{"formula": "Tm₂Cu₂Hg", "sg": "No. 127", "xc": "DFT-r2SCAN", "mass density [g/cm^3]": 11.28, "energy relative to competing phases [meV atom⁻¹]": 14, "DOS at the Fermi level [per eV per atom]": 0.74}
{"formula": "LiBa8Zn7As8F8", "sg": "I-4m2", "xc": "r2SCANh", "mass density [g/cm^3]": 5.60, "energy relative to competing phases [meV atom⁻¹]": 10}
{"formula": "Y₆Ga₃O₂", "sg": "No. 139", "xc": "r2SCAN+rVV10", "mass density [g/cm^3]": 5.27, "energy relative to competing phases [meV atom⁻¹]": 75, "atomization energy per atom [eV/atom]": 5.28, "DOS at the Fermi level [per eV per atom]": 0.27}
{"formula": "RbBS2", "sg": "R-3c", "xc": "r2SCAN+rVV10", "mass density [g/cm^3]": 2.51, "energy relative to competing phases [meV atom⁻¹]": -39, "atomization energy per atom [eV/atom]": 4.34}
{"formula": "Pd13S2", "sg": "P-1", "xc": "r2SCAN+rVV10", "mass density [g/cm^3]": 10.58, "energy relative to competing phases [meV atom⁻¹]": 50, "atomization energy per atom [eV/atom]": 4.37, "DOS at the Fermi level [per eV per atom]": 0.57}
{"formula": "BaAlH₅", "sg": "No. 31", "xc": "DFT-r2SCAN", "mass density [g/cm^3]": 2.86, "energy relative to competing phases [meV atom⁻¹]": 71, "atomization energy per atom [eV/atom]": 2.84}
{"formula": "Cu₂HgSnTe₂Se₂", "sg": "No. 42", "xc": "DFT-r2SCAN", "mass density [g/cm^3]": 6.51, "energy relative to competing phases [meV atom⁻¹]": 32, "atomization energy per atom [eV/atom]": 2.88}
{"formula": "Y₄InTe₃", "sg": "No. 65", "xc": "r2SCAN+rVV10", "mass density [g/cm^3]": 6.03, "energy relative to competing phases [meV atom⁻¹]": 19, "atomization energy per atom [eV/atom]": 4.79, "DOS at the Fermi level [per eV per atom]": 0.39}